Computed values

Ba3CaMg4 [P4/mmm], In substituting for Mg (9-fold site), 1 in 16 by rVV10 (remark: doubtful: it includes the strain energy of another functional's geometry) => substitution energy E_sub -0.9 eV